{"compound": "α-quartz SiO2", "space_group": "P3121", "system": "-0.5% biaxial strain in the (0001) plane", "measured": "unstrained SiO2 (α-quartz, P3221): a = 4.916, c = 5.405 Å; unstrained SiO2 (β-quartz (low-temperature, trigonal), P3121): density = 2.65 g/cm³ (298 K)", "method": "PBE", "cell length a [angstrom]": 4.998, "lattice constant c [angstrom]": 5.524, "density [g/cm³]": 2.505, "⟨d_NN⟩ [angstrom]": 1.636, "shortest O nearest-neighbour distance [angstrom]": 1.636, "longest O bond length in the first coordination shell [angstrom]": 1.639}
{"compound": "Ge3Sn", "space_group": "P63mc", "method": "r2SCAN", "formation energy per atom [eV atom⁻¹]": 0.06}
{"compound": "rutile TiO2", "space_group": "P42/mnm", "system": "-3% biaxial strain in the (001) plane", "method": "PBEsol", "strain-induced change in total energy [meV/atom]": 23.64, "average in-plane stress (σ_xx + σ_yy)/2 (tensile > 0) [GPa]": -12.19}
{"compound": "NbBiLi2O6", "space_group": "R-3", "method": "TPSS", "harmonic mean of the directional hole effective masses [m0]": 1.958}